Calculations on Ag10FeCu5 (Cm) (close pair) with r²SCAN (remark: doubtful: the run may have ended in a false, metastable or unconverged electronic or spin state) yield a pair association energy (negative favors association) of -0.383 eV.
Calculations on orthorhombic Co4P2RhSr (Immm) with GGA-PBEsol yield a DOS near EF (about ±0.4 eV) of 1.105 states/eV per atom, a Hill-averaged shear modulus GH of 85.32 GPa, a Hill-averaged Young's modulus of 216.2 GPa, a highest zone-center phonon frequency of the computed cell of 417.0 cm⁻¹, an energy relative to the composition-weighted average of SrRh5P2 and SrCo5P2 in their Immm forms of -0.241 meV atom⁻¹ and a polycrystalline Poisson's ratio ν (Hill average) of 0.267.
Calculations on the (110) facet of cubic dysprosium dihydride (slab thickness = 3.7 Å) with mBEEF yield a magnetic moment per atom of 1.63 μB per atom.
With HSE, we obtain for the (001) facet of monoclinic CrLa2O6 (C2/c) (slab thickness = 12.0 Å) an average distance from each atom to its closest neighbor of 1.927 Å, a height difference between the highest and lowest nuclei in the film of 10.88 Å and a shortest interatomic distance of 1.611 Å.
With LDA, we obtain for neutral fluorine in an interstitial position in infinite-layer CaCuO2 (32-atom supercell) a DOS near EF (about ±0.4 eV) of 0.296 states/eV per atom.
With PBEsol+DMFT, we obtain for MnPdPt4 (C2/m) (remark: not the ground state) a largest long-lived d-shell local moment in the paramagnetic state of 3.995 μ_B and a highest instantaneous on-site magnetic moment of the d electrons of 4.096 μ_B.
With GGA-PBEsol, we obtain for tetragonal S2SeTeZn4 (I-4) a cell volume per atom of 21.9 Å³ per atom.
With GGA-PBEsol, we obtain for a neutral La vacancy in LaYO3 (P-6m2) (30-atom cell) a calculated largest spacing between adjacent energy levels near the Fermi level of 2.600 eV and a calculated energy separation between the highest filled and lowest empty states of 0.000 eV.
With GGA-PBEsol, we obtain for the neutral phosphorus vacancy (next to 6 Pd and 3 Sc) in trigonal PPdSc (P31m) (27-atom supercell) a DOS near EF (about ±0.4 eV) of 0.286 states/eV per atom.
With r2SCAN+SOC, we obtain for the neutral silver vacancy in orthorhombic Ag2AuPd5 (Pbam) (32-atom supercell) a DOS near EF (about ±0.4 eV) of 0.878 states/eV per atom.
Calculations on a neutral O vacancy (site 3 of 6) in La2YScO6 (Pm) (30-atom cell, from the pure elements) with r²SCAN yield a ΔEf of 6.51 eV.
Calculations on phosphorus-site antimony in ADP (H6NO4P) (I-42d) (1/4 substitution) with GGA-PBEsol (remark: doubtful: it relaxed to a cell whose proportions differ from the given one's by over 8%) yield a substitutional energy of 4.88 eV.